We ran SevenNet-l3i5+D3(BJ) (machine-learned potential) on Ag₂HgSnS₃Te in Cm, No. 8 and found that its E_form is -0.23 eV atom⁻¹.

When In₄AlP₃Sb₂ in I-4m2, No. 119 is calculated with PET-OMat-S (machine-learned potential), the E_form is -0.17 eV atom⁻¹.

We ran DFT-LDA on Ba2Sr2Se3Te in Pmmm and found that its E_form is -2.10 eV atom⁻¹.

We ran HSE06 hybrid DFT on Pd7Cu4In in P-1 (remark: doubtful: it includes the strain energy of another functional's geometry) and found that its E_form is -0.31 eV atom⁻¹.